Simulation summary

We ran r2SCANh on LiMg₇Hg₇TcSe₈S₈ in Pm and found that its magnetization M is 0.00 μB/atom. When Ni₁₇Ga₆O₂₆ in P1 (ion: Cu, by: interstitial, directions: 1) is calculated with a search for hops corrected in HSE06 (with a learned potential, which alone relaxed some or all structures), the HSE06-calculated migration energy E_m of Cu_i along the easiest route is 3.33 eV. We ran r²SCAN on Ti₄Fe₆CoAl in P3̄m1 and found that its magnetization M is 0.83 μB/atom. When GdHg₈Zn₇PSe₈S₇ in R3m is calculated with r2SCAN+rVV10 (remark: the magnetic order is undecided), the magnetization M is 0.22 μB/atom. When Sc3Ni5B2 in P4/mbm is calculated with r²SCAN, the E_f is -0.51 eV atom⁻¹. When Ni₃InGa₂ in P6/mmm is calculated with r²SCAN, the E_f is -0.34 eV atom⁻¹. When Ta₂NbAl₃B₁₂ in P6/mmm is calculated with r²SCAN, the volume per atom is 8.8 A^3/atom. We ran r²SCAN on ScZrN2 in P4/nmm and found that its bulk modulus B_0 is 240 GPa.